DFT results

Task: estimate the r2SCAN with independent particles and HSE06's gap result for Ge1 Se4 Zn2 [I-42m, No. 121].
Answer: spread of the onset of absorption between polarisations 0.07 eV and electronic permittivity by independent particles 6.51

Q: What does r2SCAN+U with independent particles and r2SCAN+U's gap give for Ruddlesden–Popper Sr3V2O7?
A: The spread of the onset of absorption between polarisations is 0.13 eV, the electronic permittivity by independent particles is 5.59, the absorption coefficient at 589 nm is 0.08 per μm and the limiting solar efficiency of a film 30 nm thick is 0.6 %.

Q: What does r2SCAN+D4 with independent particles and HSE06's gap give for orthorhombic germanium monoselenide (gap: HSE06, wavelength: 589, thickness: 500)?
A: The spread of the onset of absorption between polarisations is 0.42 eV, the absorption coefficient at 589 nm is 7.26 per μm, the limiting solar efficiency of a film 500 nm thick is 20.1 % and the electronic permittivity by independent particles is 11.86.

Q: What does r2SCAN+U with independent particles and r2SCAN+U's gap give for CuCr2O4 [I41/amd]?
A: The spread of the onset of absorption between polarisations is 0.18 eV, the electronic permittivity by independent particles is 8.00, the absorption coefficient at 589 nm is 9.70 per μm and the limiting solar efficiency of a film 30 nm thick is 5.3 %.